Calculated properties

Q: What does LAK on r²SCAN geometries give for an O atom (bonded to 4 In; 3.54 Å from the defect) at an O vacancy (charge 0; the missing O was bonded to 3 In; nearest metals In at 1.8 Å, In at 2.0 Å, In at 2.6 Å, In at 3.5 Å and In at 3.8 Å) in amorphous-phase In₂O₃ (remark: such values missed their lab check; a learned potential made the glass; the structure isn't a minimum in HSE06)?
A: The ¹⁷O quadrupole coupling constant (C_Q) is 2.34 MHz.

Task: estimate the LAK on r²SCAN geometries result for an O atom (bonded to 2 In and 2 Zn at 2.00 to 2.52 Å) in amorphous phase of In-Ga-Zn-O with 5:1:6 cation stoichiometry (quenched sample no. 6, free of defects) (remark: such values missed their lab check; a learned potential made the glass).
Answer: ¹⁷O quadrupole coupling constant (C_Q) 6.03 MHz

Task: estimate the r²SCAN result for an O atom (bonded to 2 In and 2 Zn; 3.45 Å from the defect) at an O vacancy with one H 2.5 Å away (charge -1; as H on metal; the missing O was bonded to 1 In and 3 Zn; the metals nearest to the vacant site are Zn at 1.5 Å, Zn at 1.7 Å, In at 2.1 Å, Zn at 2.1 Å and Zn at 3.1 Å) in amorphous indium-zinc oxide (1:3 In:Zn) (remark: such values missed their lab check; a learned potential made the glass; it may ionize in a larger cell; metals trap two of the electrons, and in HSE06 such forms are almost never as stable as charge +1).
Answer: ¹⁷O quadrupole coupling constant (C_Q) 1.56 MHz and asymmetry η_Q of the quadrupole coupling tensor 0.61

Task: estimate the r²SCAN result for an O atom (bonded to 4 In; to 5 In without the defect; 2.83 Å from the defect) at an O vacancy (charge 0; the missing O was bonded to 3 In and 1 Ga; nearest metals Ga at 1.6 Å, In at 2.0 Å, In at 2.3 Å, In at 2.7 Å and Ga at 3.4 Å) in amorphous indium-gallium oxide (3:1 In:Ga) (remark: such values missed their lab check; a learned potential made the glass; it may ionize in a larger cell).
Answer: ¹⁷O quadrupole coupling constant (C_Q) -1.94 MHz and asymmetry η_Q of the quadrupole coupling tensor 0.22